[r2SCAN] rhombohedral Mg1 Pb1 Se1 Te1 (space group R3m, No. 160), neutral Se monovacancy, vs. pure elements, 28 atoms/cell: defect formation enthalpy ΔHf = 2.88 eV
[LDA] orthorhombic ordered Zr0.5Ti0.5O2 (space group Pnc2, No. 30), neutral Zr-on-Ti antisite, vs. pure elements, 24 atoms/cell (remark: doubtful: it includes the strain energy of another functional's geometry): defect formation enthalpy ΔHf = -1.13 eV
[PET-MAD-S 1.6 (machine-learned potential)] Nb3Ti5Si8 (space group Cmmm), neutral Ti vacancy (site 3 of 3), 32-atom cell, from the pure elements: defect formation enthalpy ΔHf = 1.67 eV
[MACE-MPA-0 (machine-learned potential)] tetragonal Ge1 O4 Zr1 (space group I4_1/a, No. 88), neutral O monovacancy, vs. pure elements, 24 atoms/cell: defect formation enthalpy ΔHf = 4.05 eV
[BLYP] tetragonal La1 Pt2 Si2 (space group I4/mmm, No. 139), neutral interstitial La, vs. pure elements, 25 atoms/cell (remark: doubtful: it includes the strain energy of another functional's geometry): defect formation enthalpy ΔHf = 7.84 eV
[PBEsol] trigonal C1 Ge1 Si2 (space group P3m1, No. 156), neutral interstitial H atom, vs. pure elements, 36 atoms/cell (remark: doubtful: it includes the strain energy of another functional's geometry): defect formation enthalpy ΔHf = 0.20 eV
[LDA] rhombohedral Al2 Ga1 O6 Sc1 (space group R3, No. 146), neutral interstitial H atom, vs. pure elements, 40 atoms/cell (remark: doubtful: it includes the strain energy of another functional's geometry): defect formation enthalpy ΔHf = 2.40 eV
[PET-OMAD-S (machine-learned potential)] monoclinic Ge1 Pd1 Pt1 Si1 (space group Pm, No. 6), neutral Ge monovacancy (next to 4 Pd, 2 Pt and 2 Si), vs. pure elements, 32 atoms/cell: defect formation enthalpy ΔHf = 1.18 eV